Compound & Space group & Method & Formation energy from the elements [eV per atom] \\
\hline
PtScTaO₆ & P4₂nm & r2SCAN meta-GGA & -2.5 \\
FeCl2F & Pnna & r2SCAN+U & -1.5 \\
Y₆Mg₂₃Sb & Fm3̄m & r2SCAN meta-GGA & -0.2 \\
LiPb₂RhO₆ & P2₁/c & r2SCAN meta-GGA & -1.2 \\
HfVIr & Imma & r2SCAN meta-GGA & -0.8 \\
Eu₃MnAlS₇ & P6₃ & r2SCAN meta-GGA & -1.7 \\
CsSrNdBr₆ & P3̄1c & r2SCAN+rVV10 & -2.2 \\
Li₃NdY₂Se₆ & C2/m & r2SCAN meta-GGA & -1.9 \\
RbNa₂In₃Br₆ & C2/m & r2SCAN+rVV10 & -1.2 \\
C₁₀H₆Cl₄CuI₂N₂ & C2/m & r2SCAN+rVV10 & -0.1 \\
NaAg₂AsCl₆ & R3 & r2SCAN+rVV10 & -1.0 \\
Mg₆In₂N & Fm3̄m & r2SCAN meta-GGA & -0.3 \\
Cr₃FeB₂ & Fmm2 & r2SCAN meta-GGA & -0.2 \\
Ca3NbO6 & P21/c & r2SCAN meta-GGA & -3.0 \\
Sr₂Ga₃Ge₄ & Cmce & r2SCAN meta-GGA & -0.3 \\
BaAuGa2Ge & I-4m2 & r2SCAN meta-GGA & -0.5 \\
C14H14N4O7 & P21 & r2SCAN+rVV10 & -0.2 \\
MgInBr3 & Pnma & r2SCAN+rVV10 & -1.3 \\
Na₂Ni₃F₈ & C2/m & r2SCAN+U & -2.5 \\
ScHf₃Te₈ & R3̄m & r2SCAN+rVV10 & -1.0 \\
Dy₆SeO₁₂ & R3̄ & r2SCAN meta-GGA & -3.3 \\
La₅Zn & C2/m & r2SCAN meta-GGA & -0.1 \\
Sc₆Ru₅ & Immm & r2SCAN meta-GGA & -0.5 \\
CoRu₂Ga₃ & P4/mmm & r2SCAN meta-GGA & -0.3 \\
PdPtZn3 & Cmcm & r2SCAN meta-GGA & -0.5 \\
ZrCuGa2 & P4/mmm & r2SCAN meta-GGA & -0.5 \\
Sc₂Mg₃Zn₂ & Cmmm & r2SCAN meta-GGA & -0.2 \\
Sr₂IrAuAl₄ & Amm2 & r2SCAN meta-GGA & -0.7 \\
Ta2NbMo2 & C2/m & r2SCAN meta-GGA & -0.1 \\
MnPa₄O₁₀ & I4/m & r2SCAN meta-GGA & -3.6 \\
NaCl-type RaS & - & r2SCAN+rVV10 & -2.3 \\
CsNF6 & R-3m & r2SCAN meta-GGA & -0.8 \\